[r2SCAN] hexagonal V₂Ti₂AlN₃ (P6₃/mmc): log moment slope with log volume = 2.98, hydrostatic bulk modulus = 210 GPa